First-principles data

In experiments on AsGa (F-43m), the defect level below the conduction band is 5.8 meV (for Si, shallow donor) and the defect level below the conduction band is 5.84 meV (for Si, shallow donor). At the hybrid DFT (HSE06) level, silicon at the gallium position in wurtzite AsGa (P6_3mc, #186) shows a transition level above valence band (+1/0) of 1.34 eV and a transition level below conduction band (+1/0) of 0.00 eV. According to r2SCAN with HSE06 band edges, the hydrogen interstitial in scheelite-type BaMoO4 (remark: further charges may be stable) has a transition level above valence band (+1/-1) of 4.32 eV and a transition level below conduction band (+1/-1) of 1.26 eV. At the hybrid DFT (HSE06) level, germanium at the boron position in okayamalite (B2Ca2O7Si) shows a transition level above valence band (+1/-1) of 4.41 eV, a transition level below conduction band (+1/-1) of 3.32 eV, a transition level above valence band (-1/-3) of 6.07 eV and a transition level below conduction band (-1/-3) of 1.66 eV. At the hybrid DFT (HSE06) level, fluorine at the oxygen position in cubic CaIn2O4 (Fd-3m, #227) shows a transition level above valence band (+1/0) of 3.51 eV and a transition level below conduction band (+1/0) of 0.05 eV. At the r2SCAN+rVV10 with HSE06 band edges level, a vacancy on the cadmium sublattice in cubic Cd7HgTe8 (F-43m, #216) (24g site at (0.0, 0.25, 0.25)) shows a transition level above valence band (0/-2) of 0.44 eV and a transition level below conduction band (0/-2) of 0.84 eV. According to hybrid DFT (HSE06), oxygen at the arsenic position in monoclinic As2Rh (P2_1/c, #14) (Wyckoff 4e, x = 0.16, y = 0.13, z = 0.82) (remark: further charges may be stable) has a transition level above valence band (+1/-1) of 0.17 eV and a transition level below conduction band (+1/-1) of 0.55 eV. At the r2SCAN with HSE06 band edges level, interstitial H in Ba3AlF9 (Pnma) shows a transition level above valence band (+1/-1) of 5.83 eV and a transition level below conduction band (+1/-1) of 3.12 eV. At the hybrid DFT (HSE06) level, a pair made of a vacancy on the silicon sublattice and gallium at the silicon position in 4H-CSi (remark: Ga_Si–v_Si can rearrange into a lower defect) shows a transition level above valence band (-2/-3) of 2.68 eV and a transition level below conduction band (-2/-3) of 0.46 eV. At the r2SCAN with HSE06 band edges level, magnesium at the gallium position in monoclinic AlGa3N4 (Pm, #6) (Wyckoff position 1a (0.5, 0, 0.67)) (remark: further charges may be stable) shows a transition level above valence band (0/-1) of 0.50 eV and a transition level below conduction band (0/-1) of 3.22 eV. At the r2SCAN with HSE06 band edges level, interstitial hafnium in cubic HfS2 (Fd-3m, #227) (remark: Its formation energy is below zero at every Fermi level, so either the crystal takes up this defect in bulk, or a competing phase that would limit it isn't listed) shows a transition level above valence band (+1/0) of 1.43 eV and a transition level below conduction band (+1/0) of 0.00 eV. According to r2SCAN with HSE06 band edges, N on O's site in La2ScAlO6 (P21/c) (site 4e at 0.33 0.23 0.04) (remark: further charges may be stable) has a transition level above valence band (+3/+2) of 1.18 eV, a transition level below conduction band (+3/+2) of 4.73 eV, a transition level above valence band (+2/0) of 1.45 eV, a transition level below conduction band (+2/0) of 4.45 eV, a transition level above valence band (0/-1) of 2.10 eV and a transition level below conduction band (0/-1) of 3.81 eV. At the hybrid DFT (HSE06) level, Sr on Ag's site in Ag2HgSnTe2S2 (C2) shows a transition level above valence band (+1/0) of 0.65 eV and a transition level below conduction band (+1/0) of 0.00 eV. At the r2SCAN with HSE06 band edges level, O on N's site in InAlN2 (I-42d) shows a transition level above valence band (+1/0) of 2.51 eV and a transition level below conduction band (+1/0) of 0.03 eV. According to PBE0, a pair made of tin at the silicon position and germanium at the silicon position in α-quartz O2Si (P3_221, #154) (remark: the host may rearrange around Ge_Si–Sn_Si(-2); a lower state of Ge_Si–Sn_Si(-2) may be missing) has a transition level above valence band (-1/-2) of 6.85 eV. According to r2SCAN+rVV10 with HSE06 band edges, interstitial In in SrIn2Se4 (Fddd) (remark: further charges may be stable) has a transition level above valence band (+3/+1) of 0.36 eV and a transition level below conduction band (+3/+1) of 2.19 eV. At the hybrid DFT (HSE06) level, fluorine at the oxygen position in tetragonal AgKO (I4/mmm, #139) shows a transition level above valence band (+1/0) of 2.01 eV, a transition level below conduction band (+1/0) of 0.93 eV, a transition level above valence band (0/-1) of 2.42 eV and a transition level below conduction band (0/-1) of 0.52 eV.